* TiSi3C4 (P-4m2), +2% biaxial strain in the (001) plane, other dimensions held: LDA mh* (harmonic average over directions) 0.675 m₀
* face-centered cubic aluminum, -0.8% biaxial strain in the (111) plane: r2SCAN (ρλ)_ab 5.386 10⁻¹⁶ Ω m², (ρλ)_c 5.217 10⁻¹⁶ Ω m², ΔE vs. the undeformed cell 0.935 meV atom⁻¹, direction-averaged in-plane stress σip (positive for tension) -1.370 GPa